{"formula": "Co2Ru2MoNb", "sg": "P-3m1, No. 164", "case": "2 + 2 superlattice", "xc": "PBEsol", "formation energy [eV atom⁻¹]": -0.14}